Formula  Symmetry  Case  Theory  Remark  Result  observed
2H-tungsten diselenide  -  neutral vacancy on the tungsten sublattice (V_{W}), 24-atom cell  rev-vdW-DF2  -  average outward movement of the atoms coordinating the defect site -0.027 angstrom; maximum host-atom displacement 0.058 angstrom  -
CoMo(101) surface  P4/mmm, no. 123  12.8 Å film  AM05  -  density of states within about 0.2 eV of the Fermi energy 0.990 states/eV per atom  -
wurtzite zinc oxide(10-10) surface  P63mc, no. 186  11.4 Å film  DFT-PBE  -  ⟨dNN⟩ 1.943 angstrom; distance between the top and bottom atomic planes of the slab 9.461 angstrom; minimum atomic pair distance r_min 1.865 angstrom  -
YLaN2  P4/mmm, no. 123  -  AM05  -  volume per atom 16.3 Å^3/atom  -
AlB2N3  Cmc21  neutral N interstitial, 48-atom cell  DFT (r2SCAN)  -  net magnetic moment of the simulation cell (spin only) 1 μB; maximum site-projected spin moment 0.498 μB  -
WGeSi(110) surface  I4mm, no. 107  13.9 Å film  optB86b-vdW  doubtful: it includes the strain energy of another functional's geometry  specific surface energy 2.29 J/m²  -
WZrO4  Pc, no. 7  -  DFT (r2SCAN)  -  density of states within about 0.4 eV of the Fermi energy 0.341 states/eV per atom  -
GaNi2HfAs(100) surface  I4mm, no. 107  7.6 Å film  DFT-PBE  -  density of states within about 0.2 eV of the Fermi energy 0.690 states/eV per atom  -
Ag2Zn  I4/mmm  Au substituting for Zn, 1 in 9  DFT-PBE  -  substitutional energy -0.13 eV  -
ReSTe  P63mc, no. 186  2D sheet, 2 layers  PBE+D3(BJ)  doubtful  vacuum work function 3.79 eV  -
rock-salt hafnium nitride  -  -  DFT-PBEsol  -  length of lattice vector a 4.502 angstrom; ρ 14.02 g/cm3; ⟨dNN⟩ 2.251 angstrom; minimum atomic pair distance r_min 2.251 angstrom  a = 4.518 Å (fcc), density 13.9 g/cm³ (cubic)
HgCs2GeCl6  Amm2, no. 38  neutral vacancy on the chlorine sublattice (V_{Cl}) (next to 1 Ge and 1 Hg), 30-atom cell, from the pure elements  PBE+D3(BJ)  doubtful: it includes the strain energy of another functional's geometry  energy of formation 1.78 eV  -
NiAs-type SnCu  P63/mmc  (10-10) surface, 14.2 Å film  DFT-PBE  -  vacuum work function 4.24 eV  -
Fe2LaSi2  I4/mmm, no. 139  -  DFT-PBE  -  density of states within about 0.2 eV of the Fermi energy 0.687 states/eV per atom  -
Ge2Si  C2/m, no. 12  gallium substituting for germanium (Ga_{Ge}) (next to 3 Ge and 1 Si), under +0.5% of biaxial strain in the (001) plane ({311} on the underlying cubic axes), 1 in 24  GFN1-xTB (tight binding)  -  calculated HOMO-LUMO gap 0.000 eV  -
SnPS3  R-3, no. 148  2D sheet, 2 layers  rev-vdW-DF2  -  valence band maximum below the vacuum level 5.90 eV  -
Al3Ag2Co2  Cm, no. 8  -  PW91  -  density of states within about 0.2 eV of the Fermi energy 0.504 states/eV per atom  -
Ni2In3  P-3m1  (0001) surface, 15.8 Å film  DFT (r2SCAN)  -  vacuum work function 4.31 eV  -
MnCdCl4  P2/m, no. 10  2D sheet, 1 layer  DFT (LDA)  -  net spin moment 0.83 μB/atom  -
ordered Hf0.5Ti0.5SSe  P-3m1, no. 164  neutral titanium interstitial (Ti_{i}), 24-atom cell  PBE+D3(BJ)  doubtful: the average over energy may be far from the value at the Fermi level itself, and can even change the other way  density of states within about 0.4 eV of the Fermi energy 0.438 states/eV per atom  -
ordered Ge0.5Si0.5O2(100) surface  Cmmm, no. 65  9.1 Å film  HSE06@PBE  -  calculated smallest direct gap 4.591 eV  -
YMg  P-6m2, no. 187  -  PBE+D3(BJ)-ATM+SOC  -  density of states within about 0.4 eV of the Fermi energy 1.151 states/eV per atom  -
Pd  Fm-3m  -  optB88-vdW  -  density of states within about 0.2 eV of the Fermi energy 2.213 states/eV per atom; ⟨vF⟩ 2.785 10⁵ m/s  -
MoW2C3  P-6m2, no. 187  neutral tungsten on the molybdenum site (W_{Mo}), 24-atom cell, from the pure elements  LAK  doubtful: it includes the strain energy of another functional's geometry  energy of formation -0.01 eV  -
white tin (tin)  -  (110) surface plane, 4.1 Å film  DFT-PBEsol  -  specific surface energy 0.56 J/m²  Sn (I41/amd): mean surface energy 0.685 J/m² (in Sn vapour, wire stretching)
SnGeS2Se2  Pm  sheet, 2 layers  HSE06@PBE  doubtful  valence band maximum below the vacuum level 6.67 eV  -
Zn4AgNi3  Cmmm, no. 65  -  MACE-MPA-0 (machine-learned potential)  -  lowest Γ-point phonon frequency excluding acoustic modes (imaginary reported as negative) 73.27 1/cm  -
ordered Hf0.5Ti0.5S2  P2/m, no. 10  2D sheet, 1 layer  PET-OMat-S (machine-learned potential)  doubtful: it includes the strain energy of another functional's geometry  enthalpy of formation -1.43 eV atom⁻¹  -
ordered Ga0.5Al0.5As0.25P0.75  Pm, no. 6  -  SCAN  doubtful: it includes the strain energy of another functional's geometry  enthalpy of formation -0.57 eV atom⁻¹  -
ordered AlP0.5As0.5(11-20) surface  R3m, no. 160  9.9 Å film  hybrid DFT (HSE06)  -  calculated energy band gap 1.49 eV  -
Fe4Mn3Pt  P4/mmm  -  DFT-PBE  -  ρ 10.02 g/cm3; ⟨dNN⟩ 2.463 angstrom; length of lattice vector a 5.795 angstrom; c-axis lattice parameter 2.879 angstrom; Mn–neighbour distance averaged over the 8 closest atoms 2.478 angstrom  -
rhombohedral Bi2Te3  R-3m  sheet, 2 layers  PBEsol+D3(BJ)  -  electron affinity χ 4.56 eV  Bi2Te3 (R-3m): electron affinity 5.2 eV